Computed values

GGA-PBEsol gives Nb substituting for Si in β-Si3N4 (P63/m) (4.17% Nb) a total magnetization of the cell of 1 μB. PBEsol+U gives the Ge_Al defect in cubic AlVO4 (F-43m, cubic) (25% Ge doping) a total magnetization of the cell of 1 μB and a maximum site-projected spin moment of 0.220 μB. WC gives the Mg_Na defect in rhombohedral NaAgF6 (R-3, rhombohedral) (1 of 4 replaced) a total magnetization of the cell of 1 μB and a maximum site-projected spin moment of 0.135 μB. B1WC gives the Sb_W defect in hexagonal WMo2VTe8 (P-6m2, hexagonal) (1 of 4 replaced) (remark: doubtful: the moment doesn't fit the electron count, so bands are partly filled on this k-mesh) a total magnetization of the cell of 4.476 μB and a maximum site-projected spin moment of 1.268 μB. SCAN+rVV10 gives the neutral Ag_Se defect in tetragonal AgAlSe2 (P-4m2, tetragonal) (32-atom supercell) a total magnetization of the cell of 1 μB and a maximum site-projected spin moment of 0.098 μB. GGA-PBEsol gives a neutral U vacancy in UCaO4 (R-3m) (24-atom cell) a total magnetization of the cell of 6 μB and a maximum site-projected spin moment of 1.029 μB. r²SCAN predicts that the Sb_Be defect in wurtzite-derived BeSiN2 (1 of 8 replaced) has a total magnetization of the cell of 1 μB. PBEsol+D3 predicts that the Sb_Te defect (site 5 of 6) in trigonal MgCd4ZnTe6 (P3m1, trigonal) (16.7% Sb doping) (remark: doubtful) has a total magnetization of the cell of 0.174 μB and a maximum site-projected spin moment of 0.118 μB. r²SCAN predicts that the P_O defect (site 2 of 3) in orthorhombic Ba2In2O5 (1 of 20 replaced) has a total magnetization of the cell of 1 μB and a maximum site-projected spin moment of 0.472 μB. r2SCAN+D4 gives the neutral Vac_Ga defect (site 1 of 4) in monoclinic Ga4Al2N5P (Cm, monoclinic) (36-atom supercell) (remark: doubtful: the moment doesn't fit the electron count, so bands are partly filled on this k-mesh) a total magnetization of the cell of 1.186 μB and a maximum site-projected spin moment of 0.429 μB. MS1 predicts that the neutral Mn_Ge defect in orthorhombic MnAlGe (Pnma, orthorhombic) (24-atom supercell) (remark: doubtful: the moment doesn't fit the electron count, so bands are partly filled on this k-mesh) has a total magnetization of the cell of 11.4 μB and a maximum site-projected spin moment of 3.474 μB. r2SCAN+D3(BJ)-ATM predicts that the neutral Vac_Cl defect (1-fold site) in orthorhombic OsCl4 (Cmmm, orthorhombic) (30-atom supercell) has a total magnetization of the cell of 1 μB and a maximum site-projected spin moment of 1.191 μB. HISS predicts that H substituting for O (5-fold site) in LaFeO3 (Pnma) (1 in 24) has a total magnetization of the cell of 29 μB and a maximum site-projected spin moment of 4.125 μB. AM05 gives a neutral Al vacancy (site 5 of 5) in Al5As2Sb3 (R3m) (40-atom cell) (remark: doubtful) a total magnetization of the cell of 0.982 μB. r2SCAN+D4 predicts that the Bi_Se defect in a sheet of Ga2SeS (1 of 8 replaced) has a total magnetization of the cell of 1 μB and a maximum site-projected spin moment of 0.251 μB. r²SCAN gives N substituting for O in Rb2IrO2F4 (C2/m) (1 in 8) a total magnetization of the cell of 3 μB and a maximum site-projected spin moment of 0.357 μB. r²SCAN predicts that the As_S defect in cubic MgZn3S4 (P-43m, cubic) (1 of 16 replaced) has a total magnetization of the cell of 1 μB and a maximum site-projected spin moment of 0.359 μB. DFT-LDA gives the Sb_Ge defect (site 5 of 5) in trigonal Sn5Ge5Si6 (P3m1, trigonal) (1 of 15 replaced) (remark: doubtful) a total magnetization of the cell of 0.000 μB and a maximum site-projected spin moment of 0.000 μB. GGA-PBEsol gives the N_O defect (site 2 of 9) in triclinic US2O9 (P-1, triclinic) (5.56% N doping) a total magnetization of the cell of 1 μB. HSEsol gives the Bi_Mo defect in hexagonal MoVS2Se2 (P-6m2, hexagonal) (1 of 4 replaced) a total magnetization of the cell of 8.273 μB and a maximum site-projected spin moment of 1.411 μB. PBEsol+SOC predicts that the Mn_Co defect (site 1 of 2) in monoclinic YCo3O6 (C2/m, monoclinic) (1 of 9 replaced) has a total magnetization of the cell of 3.989 μB, a maximum site-projected spin moment of 3.397 μB and a largest magnitude of the atomic orbital moment μ_L of 0.005 μB. HLE17 predicts that the K_Ba defect (8-fold site) in monoclinic Ba3Sn2O7 (P2/m, monoclinic) (1 of 6 replaced) has a total magnetization of the cell of 1 μB and a maximum site-projected spin moment of 0.289 μB. r2SCAN+rVV10 gives the Cd_Ti defect (site 1 of 2) in monoclinic La2Ti2SiO9 (C2/m, monoclinic) (1 of 4 replaced) a total magnetization of the cell of 1.997 μB and a maximum site-projected spin moment of 0.369 μB. r²SCAN gives the Co_Ca defect in orthorhombic perovskite CaTiO3 (1 of 8 replaced) a total magnetization of the cell of 3 μB and a maximum site-projected spin moment of 2.527 μB.